Computed values

| Formula | Symmetry | Case | Theory | Remark | Volume [Å³/atom] |
|---|---|---|---|---|---|
| Sr6In2O | Fm-3m | uniaxial strain ε = -0.5% along [111] | DFT-PBEsol | - | 32.5 |
| AlB4NP4 | R3m | at 20 GPa | DFT-r2SCAN | - | 10.5 |
| Li2MgPbS4 | I-4 | - | DFT-PBEsol | - | 22.7 |
| GeSi5 | P2/c | (001) biaxial strain, ε = +3% | DFT (LDA) | - | 20.9 |
| Ti5Si | Cmmm | external pressure of 5 GPa | DFT-PBEsol | doubtful: it relaxed to a cell whose proportions differ from the given one's by over 8% | 15.0 |
| ScTaO4 | Cmmm | uniaxial strain ε = -1% along [010] | DFT-PBEsol | - | 11.7 |
| CIAs | Pmmn | - | PET-OMat-S+D3(BJ) (machine-learned potential) | - | 31.7 |
| Sr2HfMoO6 | Fm-3m | - | DFT-r2SCAN | - | 13.2 |
| TiIrCuAl5 | P3m1 | - | PET-OMat-S (machine-learned potential) | - | 15.6 |
| TlSbF6 | R-3m | initialized in the R-3m phase | DFT (LDA) | - | 15.0 |
| RbLiAuBr4 | Pmmm | - | MACE-MPA-0 (machine-learned potential) | - | 33.8 |
| TiMnFePt | Pmmm | uniaxial strain ε = +1.2% along [001] | DFT-r2SCAN | doubtful | 14.1 |
| SrPtSn2Ge | I4mm | - | PET-OMat-S (machine-learned potential) | - | 25.0 |
| CoAuCu2In8 | I4/mmm | - | MS-PBEl | - | 21.1 |
| ordered PbS0.2Se0.8 | C2/m | - | DFT-r2SCAN | - | 28.9 |
| NaScSn2O6 | R3 | - | DFT-PBEsol | - | 12.1 |
| HfAgSi2 | P4/nmm | - | HISS | - | 16.5 |
| BaCaPb | Pnma | -0.5% biaxial strain in the (100) plane | DFT-PBEsol | - | 37.3 |
| Ti2AlCN2 | I4mm | at 8 GPa | DFT-r2SCAN | - | 9.1 |
| MnCo3 | P63/mmc | - | GAM | - | 12.1 |
| HfTa2VO8 | C222 | external pressure of 9 GPa | DFT-PBEsol | - | 12.0 |
| Mo3RuCN | Imm2 | -0.5% uniaxial strain along [100] | DFT-r2SCAN | - | 12.0 |
| FeCo3Si2 | C2/m | C2/m order with 41% unlike pairs | DFT-PBEsol | - | 10.4 |
| Ta2RuGe2 | P4/mbm | - | DFT-HSE06 | - | 15.8 |